{"formula": "Au2 In3 Ni1", "sg": "P3m1, trigonal", "xc": "SevenNet-l3i5 (machine-learned potential)", "ΔEf [eV per atom]": 0.03}
{"formula": "H3 Li3 Mo1 O3", "sg": "R3, rhombohedral", "xc": "RPA@r2SCAN", "remark": "doubtful: it includes the strain energy of another functional's geometry", "ΔEf [eV per atom]": -1.23}
{"formula": "Au2 Cu3 Ga2 Ni1", "sg": "Amm2, orthorhombic", "xc": "MS-PBEl", "remark": "doubtful: it includes the strain energy of another functional's geometry", "ΔEf [eV per atom]": -0.14}
{"formula": "Mg5 Sr1 Te6", "sg": "C2/m, monoclinic", "xc": "DFT (r2SCAN)", "ΔEf [eV per atom]": -1.13}
{"formula": "Ag2CuNTe4", "sg": "P-421m", "xc": "hybrid DFT (HSE06)", "remark": "doubtful: it includes the strain energy of another functional's geometry", "ΔEf [eV per atom]": 0.32}
{"formula": "Co1 Cu3 Mg4", "sg": "P4/mmm, tetragonal", "xc": "LAK", "remark": "doubtful: it includes the strain energy of another functional's geometry", "ΔEf [eV per atom]": 0.00}
{"formula": "Al2 As4 In4 P1 Sb1", "sg": "Cm, monoclinic", "xc": "DFT (r2SCAN)", "ΔEf [eV per atom]": -0.42}
{"formula": "Si2 Zr1", "sg": "P6₄22, hexagonal", "xc": "hybrid DFT (HSE06)", "remark": "doubtful: it includes the strain energy of another functional's geometry", "ΔEf [eV per atom]": -0.55, "experiment": "Si2 Zr1 (C49, Cmcm): formation enthalpy = -151 kJ/mol (298 K)"}